Computed values

We ran r²SCAN on LiLuSe2 [R-3m] and found that its electron mass m* in the basal (ab) plane is 0.39 mₑ and its c-axis electron effective mass is 0.57 mₑ. We ran r²SCAN on Ca2CeHfP4 (calcium cerium hafnium phosphide) [P2/m] and found that its electron mass parallel to the b-axis is 0.21 mₑ, its electron effective mass along an axis tilted 4 degrees from [101] is 0.28 mₑ and its electron effective mass along an axis tilted 5 degrees from [10−1] is 1.1 mₑ. When BaPtF6 (barium platinum fluoride) [R-3] is calculated with r²SCAN, the electron mass m* in the basal (ab) plane is 4.9 mₑ and the c-axis electron effective mass is 3.3 mₑ. We ran r2SCAN+rVV10 on RaSrS2 (radium strontium sulfide) [R-3m] and found that its electron mass m* in the basal (ab) plane is 0.44 mₑ and its c-axis electron effective mass is 0.45 mₑ. When BaCaMgCl6 (barium calcium magnesium chloride) [P-31c] is calculated with r2SCAN+rVV10, the electron mass m* in the basal (ab) plane is 0.71 mₑ and the c-axis electron effective mass is 0.81 mₑ. We ran r²SCAN on Na3Np2PuS6 (sodium neptunium plutonium sulfide) [C2/m] and found that its electron mass parallel to the b-axis is 0.97 mₑ, its electron effective mass along an axis tilted 3 degrees from [101] is 13 mₑ and its electron effective mass along an axis tilted 4 degrees from [10−1] is 43 mₑ. When Rb4SnGeSe6 [P1] is calculated with r2SCAN+rVV10, the electron mass 10° off the c-axis is 0.81 mₑ, the electron effective mass along an axis tilted 12 degrees from [11−1] is 2.0 mₑ and the electron effective mass along an axis tilted 12 degrees from [1−10] is 3.2 mₑ. We ran r²SCAN on LiTb2CuO2Se2 [P-4m2] and found that its electron mass m* in the basal (ab) plane is 0.36 mₑ and its c-axis electron effective mass is 1.1 mₑ.